Calculated properties

monoclinic CsNa₂TaSeS₃ [Cm]
functional: mTASK
average electron effective mass: 1.47 mₑ

WMoS3Se [P2/m], sheet, 1 layer
functional: LAK
average electron effective mass: 0.44 mₑ

triclinic K₂Mg₂CuAgSe₄ [P1̄]
functional: PBEsol
average electron effective mass: 0.35 mₑ

In6AlGaSe6S2 [P1]
functional: rev-vdW-DF2
average electron effective mass: 0.09 mₑ

Pb8Se3S3Te2 [F222]
functional: vdW-DF-cx
remark: doubtful: the gap is so narrow that the bands may be inverted
average electron effective mass: 0.15 mₑ

tetragonal Ag₂GaBO₄ [I4̄]
functional: r2SCAN+rVV10
average electron effective mass: 0.31 mₑ

Tl2Cu2ZrS4 [C2/m]
functional: r2SCAN+SOC
average electron effective mass: 0.49 mₑ

monoclinic Li₂NbO₃ [C2/m]
functional: r²SCAN
average electron effective mass: 1.87 mₑ

Ba2PbSrO4 [Cmmm]
functional: TASK
remark: doubtful
average electron effective mass: 1.11 mₑ

tetragonal BeCuAgCl₄ [I4̄]
functional: PBEsol+U
average electron effective mass: 0.38 mₑ

tetragonal Sc₂Ag₂CrW₃O₁₆ [P4̄m2]
functional: r²SCAN
remark: doubtful
average electron effective mass: 5.71 mₑ

orthorhombic ordered Si₀.₅Ge₀.₅C [Pmn2₁]
functional: LDA
average electron effective mass: 0.36 mₑ

K7NaO4 [Imm2]
functional: r²SCAN
average electron effective mass: 0.41 mₑ

trigonal SrSn₂Te₃ [P3̄m1]
functional: PBEsol
average electron effective mass: 0.16 mₑ

RbLiH2BrCl3 [P1]
functional: PBEsol
average electron effective mass: 0.44 mₑ

chalcostibite copper antimony disulfide
functional: PBEsol
average electron effective mass: 0.73 mₑ